Calculated properties

| formula | case | method | isotropic ¹⁷O HFCC [MHz] | axial component of the ¹⁷O hyperfine tensor, (A∥ − A_iso)/2 [MHz] | C_Q(¹⁷O) [MHz] | ∫(ρ↑ − ρ↓) dV over the atom's Voronoi cell [electrons] |
|---|---|---|---|---|---|---|
| sapphire (aluminum oxide) | C–C defect pair (C_Al–C_O), charge 0, spin 1/2, about C1 symmetry, nucleus: O with 4 Al at 1.86 to 1.98 Å, 2.78 Å from the atom with the most spin | PBEsol on HSE06 geometries | -12.4 | -6.60 | 2.09 | 0.041 |